La₅Sn₃As (P6₃/mcm, no. 193)
functional: DFT-r2SCAN
energy of formation: -1.1 eV/atom

V₄Ga₂N (I4₁/amd, no. 141)
functional: DFT-r2SCAN
mean interband ε2 from 800 to 2500 nm: 44

Rb₆Br₅ (C2/m, no. 12)
functional: r2SCAN+rVV10
magnetisation: 0.024 T
spin polarisation at Fermi level: 39 %

(H₃O)AsF₆ (P-1, no. 2)
functional: r2SCAN+rVV10
electron density of states mass: 0.78 m_e
effective density of conduction states at 300 K: 1.7e+19 per cm³
distance to the next conduction band: 1.03 eV
hole mass: 13 m_e
hole density of states mass: 10 m_e
effective density of valence states at 300 K: 8.5e+20 per cm³